Computed values

CsMnFeF6 [Imma] by r2SCAN meta-GGA -> ρ 4.05 g/cm3, energy above the convex hull of competing phases -21 meV/atom, cohesive energy 4.42 eV atom⁻¹, total density of states (TDOS) at EF 0.10 per eV per atom
Ir2Te3 [Pbcn] by r2SCAN+rVV10 -> ρ 11.46 g/cm3, energy above the convex hull of competing phases 43 meV/atom, cohesive energy 4.80 eV atom⁻¹, total density of states (TDOS) at EF 0.07 per eV per atom